{"compound": "TiSnS2Se2", "space_group": "P3m1", "system": "Ta substituting for Ti, 1 in 4", "method": "GGA-PBE", "remark": "doubtful: it includes the strain energy of another functional's geometry", "energy of substitution [eV]": 0.82}
{"compound": "Cd3Hg2STe4", "space_group": "Cm", "method": "Stillinger-Weber (force field)", "average volume per atom [A^3/atom]": 31.8}
{"compound": "Pt3Sc2Si2", "space_group": "Pbam", "system": "(010)-oriented surface, 13.0 Å film", "method": "GGA-PBEsol", "calculated bandgap energy [eV]": 0.00}
{"compound": "ZnHgCdS3", "space_group": "Cm", "system": "As at the S position (next to 3 Cd and 1 Hg), 1 in 18", "method": "r²SCAN", "cell length a [Å]": 13.38, "unit-cell parameter b [Å]": 4.000, "lattice constant c [Å]": 11.70, "average of the 4 shortest interatomic distances from the doping site [Å]": 2.560, "change in cell volume per atom [%]": 0.545}
{"compound": "ordered W0.5Mo0.5", "space_group": "Pmm2", "system": "Zr at the W position (site 3 of 4), 1 in 16", "method": "r2SCAN+SOC", "N(E) within ~0.4 eV of E_F [states/eV per atom]": 0.453}
{"compound": "β-TaNO", "space_group": "P21/c", "method": "GGA-PBEsol", "heat of formation [eV per atom]": -2.07}
{"compound": "BiSb3Se3Te3", "space_group": "Cm", "system": "P at the Se position (next to 3 Bi and 3 Sb), 1 in 9", "method": "PBEsol+D3", "remark": "doubtful", "total spin moment m_s of the cell [μ_B]": 0.001, "highest spin magnetic moment among all atomic sites [μ_B]": 0.000}
{"compound": "Pb2Ru", "space_group": "P42/mnm", "system": "(100)-oriented surface, 6.7 Å film", "method": "PW91", "work function φ [eV]": 4.01}
{"compound": "AlGaInP3", "space_group": "P3m1", "system": "(11-20)-oriented surface, 4.0 Å film", "method": "HSE03", "VBM depth below vacuum [eV]": 6.00}
{"compound": "rock-salt KCl", "space_group": "Fm-3m", "system": "(001) surface, 18.7 Å film", "experiment": "KCl (Fm-3m): ionisation energy = 8.72 eV (photoelectric threshold)", "method": "r2SCAN+D3(BJ)", "VBM depth below vacuum [eV]": 6.56}
{"compound": "In2CuO4", "space_group": "Fd-3m", "system": "neutral In self-interstitial, 28-atom cell", "method": "HSEsol", "total spin moment m_s of the cell [μ_B]": 1.067, "highest spin magnetic moment among all atomic sites [μ_B]": 0.509}
{"compound": "Ba4HF3Cl4", "space_group": "I-42m", "method": "GGA-PBE", "calculated bandgap energy [eV]": 4.33}